the polar dissociation of an isolated AsH2(OH) molecule to AsH2⁺ and OH⁻ by electron impact was studied in ωB97M-V//ωB97X-D3(BJ) (remark: not checked against measurements), where its thermochemical threshold at 0 K equals 10.84 eV. Within r2SCAN-D4//ωB97X-D3(BJ), the gas-phase dissociative electron attachment e⁻ + Bi(NH2)2 → Bi(NH2) + NH2⁻ (remark: not checked against measurements) is found to have a thermochemical threshold at 0 K of 1.33 eV. the gas-phase ion-pair formation e⁻ + HfCp(NMe2)3 → HfCp(NMe2)2⁺ + NMe2⁻ + e⁻ was studied in B2GP-PLYP-D3(BJ)//ωB97X-D3(BJ) (remark: not checked against measurements), where its thermochemical threshold at 0 K equals 8.69 eV. the gas-phase dissociative ionization e⁻ + Ni(OH)(Me-amd) → Ni(Me-amd)⁺ + OH + 2 e⁻ (Me-amd: N,N'-dimethylacetamidinato) was studied in r2SCAN-D4//ωB97X-D3(BJ) (remark: not checked against measurements), where its thermochemical threshold at 0 K equals 10.18 eV. Within PBE0-D3(BJ)//ωB97X-D3(BJ), the electron-induced loss of a singly charged bromine cation from gas-phase InHBr2 leaving neutral InHBr and 2 free electrons (remark: not checked against measurements) is found to have a thermochemical threshold at 0 K of 15.12 eV. the electron-induced cleavage of a free Ni(C2H4)(CO)3 molecule into neutral Ni(C2H4)(CO)2, the CO⁺ fragment ion and 2 outgoing electrons was studied in B2GP-PLYP-D3(BJ)//ωB97X-D3(BJ) (remark: not checked against measurements), where its thermochemical threshold at 0 K equals 15.30 eV. Within B2GP-PLYP-D3(BJ)//ωB97X-D3(BJ), the gas-phase ion-pair dissociation e⁻ + LuBr3 → LuBr2⁺ + Br⁻ + e⁻ (remark: not checked against measurements) is found to have a thermochemical threshold at 0 K of 8.22 eV. the gas-phase dissociative electron attachment e⁻ + Zr(NEt2)4 → Zr(NEt2)3 + NEt2⁻ was studied in r2SCAN-D4//ωB97X-D3(BJ) (remark: not checked against measurements), where its thermochemical threshold at 0 K equals 2.86 eV. Within r2SCAN-D4//ωB97X-D3(BJ), the gas-phase ion-pair formation e⁻ + InHMeCl → InMeCl⁺ + H⁻ + e⁻ (remark: not checked against measurements) is found to have a thermochemical threshold at 0 K of 9.12 eV. the gas-phase dissociative electron attachment e⁻ + InCl2(dmae) → InCl2 + dmae⁻ (dmae: 2-dimethylaminoethoxo) was studied in B2GP-PLYP-D3(BJ)//ωB97X-D3(BJ) (remark: not checked against measurements), where its thermochemical threshold at 0 K equals 2.36 eV. the dissociative attachment of a free electron to TiCl2(NH2)2 (gas phase, products TiCl(NH2)2⁻ and Cl) was studied in r2SCAN-D4//ωB97X-D3(BJ) (remark: not checked against measurements; a ground state's spin is unsure), where its thermochemical threshold at 0 K equals 4.08 eV. the gas-phase reaction e + LiI → Li⁺ + I + 2e was studied in ωB97M-V//ωB97X-D3(BJ) (remark: not checked against measurements), where its thermochemical threshold at 0 K equals 8.84 eV. the gas-phase ion-pair formation e⁻ + SbH(NHMe)2 → SbH(NHMe)⁻ + NHMe⁺ (rearranged) + e⁻ was studied in ωB97M-V//ωB97X-D3(BJ) (remark: not checked against measurements), where its thermochemical threshold at 0 K equals 7.27 eV. Within PBE0-D3(BJ)//ωB97X-D3(BJ), the gas-phase dissociative electron attachment e⁻ + SnMe(OH)2 → Sn(OH)2 + CH3⁻ (remark: not checked against measurements) is found to have a thermochemical threshold at 0 K of 0.90 eV. Within r2SCAN-D4//ωB97X-D3(BJ), the gas-phase DEA pathway from SiCl(NCO) to the fragment anion NCO⁻ and its neutral counterpart SiCl (remark: not checked against measurements) is found to have a thermochemical threshold at 0 K of 1.27 eV. Within CCSD(T)//ωB97X-D3(BJ), the gas-phase dissociative ionization e⁻ + α-terpinene → C10H15 (SMILES C[C](C)C1=CC=C(C)CC1) + H⁺ + 2 e⁻ (parent molecule: 1-isopropyl-4-methyl-1,3-cyclohexadiene) is found to have a thermochemical threshold at 0 K of 16.96 eV. the reaction BaI(g) + e⁻ → Ba⁺(g) + I⁻(g) + e⁻ was studied in B2GP-PLYP-D3(BJ)//ωB97X-D3(BJ) (remark: not checked against measurements; the neutral has a lower form), where its thermochemical threshold at 0 K equals 5.72 eV. the gas-phase dissociative ionization e⁻ + SiMe3Cl → SiMe3⁺ + Cl + 2 e⁻ was studied in B2GP-PLYP-D3(BJ)//ωB97X-D3(BJ) (remark: not checked against measurements), where its thermochemical threshold at 0 K equals 11.16 eV. Within PBE0-D3(BJ)//ωB97X-D3(BJ), the gas-phase ion-pair formation e⁻ + ZrCl3(NEt2) → ZrCl3⁻ + NEt2⁺ (rearranged) + e⁻ (remark: not checked against measurements; a ground state's spin is unsure) is found to have a thermochemical threshold at 0 K of 7.66 eV. Within PBE0-D3(BJ)//ωB97X-D3(BJ), the dissociation of an isolated WCl4Br molecule into WCl3Br and Cl⁻ upon capture of a free electron (remark: not checked against measurements) is found to have a thermochemical threshold at 0 K of -0.75 eV. the gas-phase dissociative ionization e⁻ + SbH2(NMe2) → SbH(NMe2)⁺ + H + 2 e⁻ was studied in ωB97M-V//ωB97X-D3(BJ) (remark: not checked against measurements), where its thermochemical threshold at 0 K equals 9.44 eV. Within PBE0-D3(BJ)//ωB97X-D3(BJ), the gas-phase ion-pair dissociation e⁻ + W(O)H → WH⁺ + O⁻ + e⁻ (remark: not checked against measurements) is found to have a thermochemical threshold at 0 K of 13.66 eV. Within r2SCAN-D4//ωB97X-D3(BJ), the gas-phase ion-pair formation e⁻ + WF3 → WF2⁺ + F⁻ + e⁻ (remark: not checked against measurements; a ground state's spin is unsure) is found to have a thermochemical threshold at 0 K of 10.58 eV. the electron-induced loss of a singly charged oxygen cation from gas-phase CoOBr leaving neutral CoBr and 2 free electrons was studied in CCSD(T)//ωB97X-D3(BJ) (remark: not checked against measurements), where its thermochemical threshold at 0 K equals 17.93 eV.